P-6m2 WC(10-10)/Pnma LaYO3(100) by r²SCAN+rVV10 with HSE06 band edges (remark: this method failed a lab check: a barrier's change between two metals on one substrate) → Schottky barrier height for electrons 2.96 eV, Schottky barrier height for holes 3.39 eV
P63/mmc Ta3AlC2(0001)/R-3c AlF3(0001) by r²SCAN+rVV10 with HSE06 band edges (remark: this method failed a lab check: a barrier's change between two metals on one substrate) → Schottky barrier height for electrons 2.47 eV, Schottky barrier height for holes 8.27 eV
Cmcm Nb2B3(010)/P213 RuSi(110) by r²SCAN+rVV10 with HSE06 band edges (remark: this method failed a lab check: a barrier's change between two metals on one substrate) → Schottky barrier height for electrons 0.440 eV, Schottky barrier height for holes 0.257 eV
Fm-3m Ag(110)/Amm2 La4O4Se3(110) by r²SCAN+rVV10 with HSE06 band edges (remark: this method failed a lab check: a barrier's change between two metals on one substrate) → Schottky barrier height for electrons 0.821 eV, Schottky barrier height for holes 1.41 eV
polar orthorhombic hafnia-type HfO2(100) with a Ni(111) overlayer by r²SCAN+rVV10 with HSE06 band edges → Schottky barrier height for electrons 2.15 eV [measured: Ni on HfO2: Schottky barrier for electrons = 3.4 eV (ALD film on (100) Si, internal photoemission)]
Cmcm LaRh(010) on C2/c Y2SiO5(10-1) by r²SCAN+rVV10 with HSE06 band edges (remark: this method failed a lab check: a barrier's change between two metals on one substrate) → Schottky barrier height for electrons 1.86 eV, Schottky barrier height for holes 4.70 eV
Pm-3m ScPt(110) on P63/mmc MoTe2(0001), fit 2 by r²SCAN+rVV10 with HSE06 band edges (remark: this method failed a lab check: a barrier's change between two metals on one substrate) → Schottky barrier height for electrons 0.295 eV, Schottky barrier height for holes 0.913 eV
Im-3m Ta(110)/Pmn21 AgCu2PS4(110) by r²SCAN+rVV10 with HSE06 band edges (remark: this method failed a lab check: a barrier's change between two metals on one substrate) → Schottky barrier height for electrons 1.81 eV, Schottky barrier height for holes 0.685 eV
Pnma PtSi(011)/P4/nmm PrOCl(001) by r²SCAN+rVV10 with HSE06 band edges (remark: this method failed a lab check: a barrier's change between two metals on one substrate; 4f levels left out) → Schottky barrier height for electrons 2.44 eV, Schottky barrier height for holes 3.45 eV
P4/mmm TiAl(101)/Pna21 ZnGeN2(010) by r²SCAN+rVV10 with HSE06 band edges (remark: this method failed a lab check: a barrier's change between two metals on one substrate) → Schottky barrier height for electrons 0.970 eV, Schottky barrier height for holes 2.29 eV
Fm-3m PtIn2(110)/Cc Cu2SiS3(010) by r²SCAN+rVV10 with HSE06 band edges (remark: this method failed a lab check: a barrier's change between two metals on one substrate) → Schottky barrier height for electrons 1.44 eV, Schottky barrier height for holes 1.07 eV
Pm-3m AuZn(110)/F-43m CdTe(110) by r²SCAN+rVV10 with HSE06 band edges (remark: this method failed a lab check: a barrier's change between two metals on one substrate) → Schottky barrier height for electrons 0.312 eV, Schottky barrier height for holes 0.980 eV
anatase-type TiO2(101) with a Ga(010) overlayer by r²SCAN+rVV10 with HSE06 band edges → Schottky barrier height for electrons 0.135 eV
Cmcm TaB(001)/R-3m SnSb2Te4(0001) by r²SCAN+rVV10 with HSE06 band edges (remark: this method failed a lab check: a barrier's change between two metals on one substrate) → Schottky barrier height for electrons -0.173 eV, Schottky barrier height for holes 0.391 eV
P42/mnm IrO2(110) on P213 FeSi(100) by r²SCAN+rVV10 with HSE06 band edges (remark: this method failed a lab check: a barrier's change between two metals on one substrate) → Schottky barrier height for electrons 0.795 eV, Schottky barrier height for holes 0.660 eV
R-3m MoB2(10-14) on Fm-3m K2S(111) by r²SCAN+rVV10 with HSE06 band edges (remark: this method failed a lab check: a barrier's change between two metals on one substrate) → Schottky barrier height for electrons 1.31 eV, Schottky barrier height for holes 2.04 eV